Computed values

At the r²SCAN level, ScHfNi (Pnma) shows an E$_{form}$ of -0.4 eV atom⁻¹. At the LDA level, the (10$\bar{1}$0) surface of Sn$_6$PdPt$_2$ (P$\bar{3}$m1) (11.8 Å thick layer) shows a work function φ of 4.6 eV. According to PBEsol, Mn2HoSi2 (I4/mmm) has a magnetic moment of 1.4 Bohr magnetons per atom. When it is measured, the saturation moment per atom is 1.33 μB (ThCr2Si2 type, powder, 4.2 K, at 20 kOe, Faraday method). According to r²SCAN, the point defect Cu$_{In}^{0}$ in In$_2$Cu$_9$Ti (C2/m) (36-atom supercell) has an average outward displacement of the defect's nearest neighbors of -0.076 Å and a maximum host-atom displacement of 0.478 Å. At the SOGGA level, a sheet of Mo$_3$Nb$_2$S$_7$Se$_3$ (Cm) (2-layer) (remark: doubtful) shows a work function φ of 5.7 eV. According to r²SCAN, CoIrMo$_2$ (P4/mmm) has an E$_{form}$ of 0.0 eV atom⁻¹. At the MACE-MPA-0+D3(BJ) (machine-learned potential) level, the point defect Ge$_{O}$ (site 1 of 4) in ZnBa$_2$O$_3$ (C2/c) (site fraction 1/12) shows a ΔE$_{sub}$ of 5.9 eV. According to PBEsol, the point defect Al$_{Rh}^{0}$ (12-fold site) in AlRh$_3$ (P4/mbm) (Al-rich environment, 32 atoms per supercell) has a formation energy E$_f$ of -1.5 eV. At the rev-vdW-DF2 level, the point defect Zr$_{Ta}$ in MoW$_4$Ta (P2$_1$/m) (site fraction 1/4) shows a density of states N(E) averaged over approximately E$_F$ ± 0.4 eV of 0.439 states/eV per atom. According to PET-OMAD-S (machine-learned potential), the (100) surface of NbTiGe (I4/mmm) (11.2 Å thick layer) has an E$_{surf}$ of 2.1 J/m^2. According to SG4, the point defect V$_{Zn}^{0}$ (site 2 of 2) in Zn$_2$Sn$_3$MgO$_6$ (Cm) (24-atom cell, μ$_i$ = μ$_i$(pure element)) (remark: doubtful: it includes the strain energy of another functional's geometry) has a formation energy E$_f$ of 3.9 eV. At the HSE06 level, the point defect Zr$_{Sc}$ (12-fold site) in Sc$_2$Y$_2$O (P4/mmm) (site fraction 1/12) shows a density of states N(E) averaged over approximately E$_F$ ± 0.4 eV of 0.784 states/eV per atom. At the r²SCAN level, the point defect O$_{i}^{0}$ in Sc$_2$S (P4/nmm) (24-atom supercell) shows a density of states N(E) averaged over approximately E$_F$ ± 0.4 eV of 0.727 states/eV per atom. According to GAM, the point defect V$_{Au}^{0}$ (site 2 of 3) in Sn$_3$Au (C2) (32-atom supercell) has a density of states N(E) averaged over approximately E$_F$ ± 0.4 eV of 0.447 states/eV per atom. At the PET-MAD-S 1.6+D3(BJ) (machine-learned potential) level, Ga$_6$Cu$_2$As$_3$PTe$_4$ (Fmm2) shows an average volume per atom of 24 A^3/atom. According to r2SCAN-L, the point defect B$_{C}$ in V$_3$Zr$_3$C (Fd$\bar{3}$m) (site fraction 1/4) (remark: doubtful: it includes the strain energy of another functional's geometry) has a ΔE$_{sub}$ of 1.2 eV.